DFT results

Ru(0001) (clean surface), C atom (bonded to O and Co, and to 3 Ru of the surface; one of 2 alike) of intact adsorbed CoCp(CO)2, θ = 0.99 nm⁻² | r²SCAN ΔSCF on r²SCAN+rVV10 geometries (remark: its lab check passed, but had no case like this; at best metastable, as a reacted form is lower) | C 1s binding energy (referenced to the Fermi level, calibrated to one measured line): 285.26 eV
bare W(110), C atom (bonded to O and Mo, and to 3 W of the surface; one of 3 alike) of intact adsorbed Mo(CO)6, coverage 0.88 per nm² | PBEsol ΔSCF on r²SCAN+rVV10 geometries (remark: its lab check passed, but had no case like this; at best metastable, as a reacted form is lower) | C 1s binding energy (referenced to the Fermi level, calibrated to one measured line): 284.80 eV
α-cristobalite SiO2(101) with 2.4 OSiMe3 and 2.4 OH per nm², surface C atom (bonded to 3 H, and to O of the adsorbate; 1.2 Å below the adsorbate-free surface's top heavy atom) beside reacted H2O2 (split into CH4O (with CH3 from the slab, with no bond to the surface) and OH (on Si)), coverage 0.61 per nm² | r²SCAN ΔSCF on r²SCAN+rVV10 geometries (remark: its lab check passed, but had no case like this; one of several forms of this termination; other products may be lower) | binding energy Eb of the carbon 1s level with respect to the vacuum level of the surface without adsorbates (calibrated to one measured line): 290.90 eV
clean NiSi(010) surface (indexed in Pnma with b as the shortest axis), C atom (bonded to 3 H and Pt; C-Pt 2.11 Å) of intact adsorbed Pt(MeCp)Me3, θ = 0.89 nm⁻² | PBEsol ΔSCF on r²SCAN+rVV10 geometries (remark: its lab check passed, but had no case like this; the thin slab distorts; the surface is metastable, as it has a lower form; partly dissociated, with a bond stretched by over 18%; at best metastable, as a reacted form is lower; a charge-transfer final state, so the main line may lie higher) | C 1s binding energy (referenced to the Fermi level, calibrated to one measured line): 283.27 eV
surface-hydroxylated m-HfO2(-111) (2.3 OH_t and 2.3 OH_br per nm²), C atom (in C6H15HfN2; bonded to 3 H and C; C-C 1.51 Å) of the adsorbed product of the step O-Hf(NEtMe)3* → O-Hf(NEtMe)(NMeCHMe)* + HNEtMe (earlier: Hf(NEtMe)4 binds at O-H and loses NEtMe as HNEtMe), θ = 0.76 nm⁻² | HSE06 ΔSCF on r²SCAN+rVV10 geometries (remark: its lab check passed, but had no case like this; the product may have lower forms) | binding energy Eb of the carbon 1s level with respect to the vacuum level of the surface without adsorbates (calibrated to one measured line): 289.61 eV
clean (0001) face of Al2O3 in the alpha phase, C atom (bonded to 2 H and 2 C) of intact adsorbed EtCOOH, θ = 0.73 nm⁻² | HSE06 ΔSCF on r²SCAN+rVV10 geometries (remark: at best metastable, as a reacted form is lower) | binding energy Eb of the carbon 1s level with respect to the vacuum level of the surface without adsorbates (calibrated to one measured line): 291.32 eV
(111) surface of iridium with 25% of its fcc hollows occupied by oxygen in a 2×2 superstructure, C atom (bonded to 3 H and C; one of 2 alike) of intact adsorbed AlMe2(OiPr), θ = 0.98 nm⁻² | r²SCAN ΔSCF on r²SCAN+rVV10 geometries (remark: its lab check passed, but had no case like this; at best metastable, as a reacted form is lower) | C 1s binding energy (referenced to the Fermi level, calibrated to one measured line): 283.78 eV
Rh(111) (clean surface), C atom (bonded to 2 O and C) of intact adsorbed EtCOOH, θ = 1.01 nm⁻² | PBEsol ΔSCF on r²SCAN+rVV10 geometries (remark: its lab check passed, but had no case like this) | C 1s binding energy (referenced to the Fermi level, calibrated to one measured line): 287.48 eV
Si(100)-p(2×2) (clean, buckled dimers), C atom (bonded to 2 H, O and C; C-O 1.50 Å, C-C 1.50 Å) of intact adsorbed Si(OEt)4, θ = 0.85 nm⁻² | r²SCAN ΔSCF on r²SCAN+rVV10 geometries (remark: its lab check passed, but had no case like this; at best metastable, as a reacted form is lower; less sure, as electrons probably drifted into a level that the hole pulls down) | binding energy Eb of the carbon 1s level with respect to the vacuum level of the surface without adsorbates (calibrated to one measured line): 292.01 eV
β-Si3N4(0001) with 6.0 F and 6.0 NH per nm², C atom (in C4H12HfO4; bonded to 3 H and O; C-O 1.39 Å; one of 3 alike) of reacted Hf(OMe)4 (turned into C4H12FHfO4 (with F from the slab, on Si)), θ = 0.67 nm⁻² | r²SCAN ΔSCF on r²SCAN+rVV10 geometries (remark: its lab check passed, but had no case like this; other products may be lower) | binding energy Eb of the carbon 1s level with respect to the vacuum level of the surface without adsorbates (calibrated to one measured line): 291.37 eV
clean amorphous InGaZnO4 surface, C atom (bonded to 2 C and 2 Co) of intact adsorbed dicobalt hexacarbonyl tert-butylacetylene, θ = 0.86 nm⁻² | r²SCAN ΔSCF on r²SCAN+rVV10 geometries (remark: its lab check passed, but had no case like this; one small patch, and a learned potential made the glass) | binding energy Eb of the carbon 1s level with respect to the vacuum level of the surface without adsorbates (calibrated to one measured line): 290.25 eV
bare Mo(110), C atom (in CH3OS; bonded to 3 H and S) of reacted MeSO3H (split into CH3OS (on Mo), O (on Mo) and OH (on Mo)), coverage 0.89 per nm² | RPBE ΔSCF on r²SCAN+rVV10 geometries (remark: its lab check passed, but had no case like this; other products may be lower) | C 1s binding energy (referenced to the Fermi level, calibrated to one measured line): 284.99 eV
gaseous methoxytrimethylsilane (SiMe3(OMe)), C atom (bonded to 3 H and O), free molecule | HSE06 ΔSCF on r²SCAN+rVV10 geometries | C 1s ionization potential (IP, relative to vacuum, aligned to one experimental line): 292.14 eV | C 1s XPS peak shift in binding energy, referenced to C with 4 bonded H neighbours in CH4 vapour: 1.30 eV
Al(111) (clean surface), C atom (bonded to 2 O and C, and to Al of the surface) of intact adsorbed acetic acid, θ = 0.91 nm⁻² | RPBE ΔSCF on r²SCAN+rVV10 geometries (remark: its lab check passed, but had no case like this) | C 1s binding energy (referenced to the Fermi level, calibrated to one measured line): 286.45 eV
bare Co(0001), C atom (in C5MoO5; bonded to O and Mo; one of 2 alike) of reacted Mo(CO)6 (split into C5MoO5 (on Co) and CO (on Co)), coverage 1.19 per nm² | RPBE ΔSCF on r²SCAN+rVV10 geometries (remark: its lab check passed, but had no case like this; other products may be lower) | C 1s binding energy (referenced to the Fermi level, calibrated to one measured line): 285.59 eV
gaseous methoxo(methyl)bis(methylcyclopentadienyl)zirconium (Zr(MeCp)2Me(OMe)), C atom (bonded to H, 2 C and Zr; C-C 1.42 Å, C-Zr 2.52 Å; one of 4 alike), isolated molecule | RPBE ΔSCF on r²SCAN+rVV10 geometries (remark: its lab check passed, but lacked some of these elements) | C 1s ionization potential (IP, relative to vacuum, aligned to one experimental line): 289.64 eV | C 1s XPS peak shift in binding energy, referenced to C with 4 bonded H neighbours in CH4 vapour: -1.20 eV
bare TiSi2 (001) substrate (C54 phase), C atom (in C4H10N; bonded to 2 H, N and C; one of 2 alike) of reacted Ta(NtBu)(NEt2)3 (split into C12H29N3Ta (on Si and Ti) and C4H10N (on Si and Ti)), θ = 0.64 nm⁻² | PBEsol ΔSCF on r²SCAN+rVV10 geometries (remark: its lab check passed, but had no case like this; the thin slab distorts; the surface is metastable, as it has a lower form; other products may be lower) | C 1s binding energy (referenced to the Fermi level, calibrated to one measured line): 285.71 eV
bare NiAl (110) substrate, C atom (bonded to 3 H and N; one of 4 alike) of intact adsorbed SiMe2(NMe2)2, θ = 1.08 nm⁻² | PBEsol ΔSCF on r²SCAN+rVV10 geometries (remark: its lab check passed, but had no case like this; the hole is probably overscreened in this small cell) | C 1s binding energy (referenced to the Fermi level, calibrated to one measured line): 286.04 eV
gaseous benzenethiol (PhSH), C atom (bonded to H and 2 C; C-C 1.39 Å; the higher in binding energy of 2 such; one of 2 alike), free molecule | PBEsol ΔSCF on r²SCAN+rVV10 geometries | C 1s ionization potential (IP, relative to vacuum, aligned to one experimental line): 290.42 eV | C 1s XPS peak shift in binding energy, referenced to C with 4 bonded H neighbours in CH4 vapour: -0.42 eV
Cu(111) (clean surface), C atom (bonded to H, O and C) of intact adsorbed benzaldehyde, θ = 1.14 nm⁻² | PBEsol ΔSCF on r²SCAN+rVV10 geometries (remark: its lab check passed, but had no case like this) | C 1s binding energy (referenced to the Fermi level, calibrated to one measured line): 285.26 eV
bare RuAl (110) substrate, C atom (in C2H6Si; bonded to 3 H and Si; one of 2 alike) of reacted SiMe3Cl (split into C2H6Si (on Ru), CH3 (on Ru) and Cl (on Al and Ru)), θ = 1.00 nm⁻² | r²SCAN ΔSCF on r²SCAN+rVV10 geometries (remark: its lab check passed, but had no case like this; other products may be lower) | C 1s binding energy (referenced to the Fermi level, calibrated to one measured line): 283.48 eV
adsorbate-free cubic-phase TaN(100) with structural distortion, C atom (in C3H5O2; bonded to 3 H and C) of reacted EtCOOH (split into C3H5O2 (on Ta) and H (on Ta)), θ = 0.65 nm⁻² | r²SCAN ΔSCF on r²SCAN+rVV10 geometries (remark: its lab check passed, but had no case like this; the thin slab distorts; the surface is metastable, as it has a lower form; the slab is probably too thin, so it may be 0.4 eV off; other products may be lower; the hole is probably overscreened in this small cell; a charge-transfer final state, so the main line may lie higher) | C 1s binding energy (referenced to the Fermi level, calibrated to one measured line): 286.37 eV
gaseous (1,3-cyclohexadiene)(methylcyclopentadienyl)iridium (Ir(MeCp)(chd)), C atom (bonded to 2 H and 2 C; one of 2 alike), free molecule | HSE06 ΔSCF on r²SCAN+rVV10 geometries (remark: its lab check passed, but lacked some of these elements) | C 1s ionization potential (IP, relative to vacuum, aligned to one experimental line): 289.86 eV | C 1s XPS peak shift in binding energy, referenced to C with 4 bonded H neighbours in CH4 vapour: -0.98 eV
gaseous (diethylamino)trimethylsilane (SiMe3(NEt2)), C atom (bonded to 2 H, N and C; one of 2 alike), isolated molecule | r²SCAN ΔSCF on r²SCAN+rVV10 geometries | C 1s ionization potential (IP, relative to vacuum, aligned to one experimental line): 291.10 eV | C 1s XPS peak shift in binding energy, referenced to C with 4 bonded H neighbours in CH4 vapour: 0.26 eV | C 1s initial-state shift vs. C bound to 4 H in CH4(g): 1.18 eV | screening term in ΔEB(C 1s) relative to C bound to 4 H in CH4(g): -0.92 eV